Computed values

compound & case & functional & remark & result \\
\hline
O vacancy with added Cl near the interface of amorphous Al₂O₃ on monolayer MoS₂ & z = 1.5 Å into amorphous Al₂O₃, with z = 0 at interface 1 & HSE06+D3(BJ) & one site in one model; not checked against measurements & Cl binding energy at fixed charge state q = +1 (free-atom reference, positive = bound) 5.70 eV \\
Ge dangling bond (backed by two Ge and one Si) with added Cl near the interface of SiO2 on relaxed Si0.25Ge0.75(001) & d_int = 0.5 Å (in Si₀.₂₅Ge₀.₇₅, from interface #2) & HSE06 hybrid DFT & one site in one model; the site was built around H, so may be tight; a lower structure may be missing; not checked against measurements & Cl binding energy at fixed charge state q = 0 (free-atom reference, positive = bound) 3.27 eV; Eb vs. free Cl atom (EF = EV of Si₀.₂₅Ge₀.₇₅, positive when bound) 3.27 eV; energy gain on capture of a neutral Cl atom from vacuum (Fermi level at the centre of the Si₀.₂₅Ge₀.₇₅ gap, positive if exothermic) 2.87 eV; energy gain on capture of a neutral Cl atom from vacuum (Fermi level at the Si₀.₂₅Ge₀.₇₅ conduction-band minimum, positive if exothermic) 2.45 eV \\